Calculated properties

Q: What does r²SCAN give for Pb3SnSeSTe2 [Pm, monoclinic] (Pm-type order, 40% pairs of dissimilar atoms)?
A: The E$_{f}$ is -0.50 eV/atom.

Q: What does r²SCAN give for Mg$_{3}$TeSe$_{2}$ [Immm, #71]?
A: The E$_{f}$ is -1.27 eV/atom.

Q: What does r²SCAN give for Na3AsS4 [Pmn21]?
A: The E$_{f}$ is -0.89 eV/atom.

Task: estimate the r2SCAN+D3(BJ) result for ordered Zr$_{0.5}$Ti$_{0.5}$Se$_{2}$ [C2, #5].
Answer: E$_{f}$ -1.42 eV/atom

Task: estimate the MACE-MPA-0 (machine-learned potential) result for FeAl$_{5}$V$_{2}$ [P$\bar{4}$m2, #115] (remark: not the ground state).
Answer: E$_{f}$ -0.22 eV/atom

Q: What does r²SCAN give for Tm2PdPtSb2 [P-4m2]?
A: The E$_{f}$ is -1.20 eV/atom.

Q: What does rev-vdW-DF2 give for ordered HgSe$_{0.75}$S$_{0.25}$ [Cc, #9]?
A: The E$_{f}$ is -0.12 eV/atom.

Task: estimate the r2SCAN+rVV10 result for WZr$_{2}$Te$_{6}$ [C2/m, #12] (remark: doubtful: it includes the strain energy of another functional's geometry).
Answer: E$_{f}$ -0.60 eV/atom

Task: estimate the RPA@r2SCAN result for Nb2NiCo3 [R-3m].
Answer: E$_{f}$ -0.13 eV/atom

Task: estimate the LDA result for Al$_{4}$Cu$_{3}$La$_{2}$Mg [P$\bar{4}$m2, #115].
Answer: E$_{f}$ -0.32 eV/atom

Q: What does AM05 give for FeTaScGe$_{2}$ [C2/m, #12] (remark: doubtful: it includes the strain energy of another functional's geometry)?
A: The E$_{f}$ is -0.51 eV/atom.

Task: estimate the PET-OMat-S (machine-learned potential) result for Zn7STe6 [I-4m2].
Answer: E$_{f}$ -0.50 eV/atom

Task: estimate the PET-OMat-S (machine-learned potential) result for Bi$_{2}$Ga$_{2}$Se$_{5}$ [P$\bar{3}$m1, #164] (remark: doubtful: it includes the strain energy of another functional's geometry).
Answer: E$_{f}$ -0.35 eV/atom

Q: What does LAK give for HfLu$_{2}$SrO$_{6}$ [R$\bar{3}$, #148]?
A: The E$_{f}$ is -3.67 eV/atom.

Q: What does HSE06+D3(BJ) give for C$_{6}$H$_{21}$AlN$_{3}$P [Cc, #9]?
A: The E$_{f}$ is -0.15 eV/atom.

Q: What does r2SCAN+rVV10 give for MnOBr [Pmmn, #59]?
A: The E$_{f}$ is -1.69 eV/atom.

Task: estimate the MS1 result for C$_{8}$H$_{10}$N$_{2}$Se$_{6}$ [P1, #1] (remark: doubtful: it includes the strain energy of another functional's geometry).
Answer: E$_{f}$ 0.16 eV/atom

Task: estimate the PBEsol result for IrAg$_{2}$SrF$_{8}$ [P2/m, #10].
Answer: E$_{f}$ -1.88 eV/atom

Q: What does HSE06 give for Hf$_{3}$SSe$_{2}$Te$_{3}$ [P3m1, #156] (remark: doubtful: it includes the strain energy of another functional's geometry)?
A: The E$_{f}$ is -1.28 eV/atom.

Q: What does HSE06 give for Ta$_{2}$MgB$_{6}$ [P6/mmm, #191] (remark: doubtful: it includes the strain energy of another functional's geometry)?
A: The E$_{f}$ is -0.62 eV/atom.

Task: estimate the PBEsol result for Ga$_{3}$Rh$_{4}$Mg [Cmmm, #65].
Answer: E$_{f}$ -0.73 eV/atom

Q: What does r2SCAN-L give for Cd4SSeTe2 [Cmmm] (remark: doubtful: it includes the strain energy of another functional's geometry)?
A: The E$_{f}$ is -0.46 eV/atom.

Q: What does r²SCAN give for Au$_{4}$Pd$_{3}$ [Immm, #71] (remark: doubtful: it includes the strain energy of another functional's geometry)?
A: The E$_{f}$ is -0.09 eV/atom.

Q: What does PBEsol give for Cu$_{15}$Pt [P$\bar{6}$m2, #187]?
A: The E$_{f}$ is -0.02 eV/atom.

Task: estimate the LDA result for W2Pt2AgAu [Imma] (remark: doubtful: it includes the strain energy of another functional's geometry).
Answer: E$_{f}$ -0.13 eV/atom

Task: estimate the PET-OMAD-S (machine-learned potential) result for SnPdAgAu [Ama2, #40].
Answer: E$_{f}$ -0.22 eV/atom

Q: What does LDA give for Pd3Ni3GeSi5 [P4mm] (remark: doubtful: it includes the strain energy of another functional's geometry)?
A: The E$_{f}$ is -0.49 eV/atom.

Q: What does PET-OMat-S (machine-learned potential) give for TiMoS$_{2}$Te$_{2}$ [P$\bar{6}$m2, #187] (remark: doubtful: it includes the strain energy of another functional's geometry)?
A: The E$_{f}$ is -0.71 eV/atom.

Task: estimate the LDA result for InCo$_{2}$MnN [P4/mmm, #123] (remark: doubtful: it includes the strain energy of another functional's geometry).
Answer: E$_{f}$ -0.24 eV/atom

Q: What does optB86b-vdW give for Ni$_{4}$La$_{2}$P$_{3}$ [I$\bar{4}$m2, #119] (remark: doubtful: it includes the strain energy of another functional's geometry)?
A: The E$_{f}$ is -0.99 eV/atom.

Q: What does r²SCAN give for Ca6SSe3Te2 [C2/m]?
A: The E$_{f}$ is -2.17 eV/atom.

Task: estimate the PBEsol result for Ni2SiSe4 [Fd-3m].
Answer: E$_{f}$ -0.26 eV/atom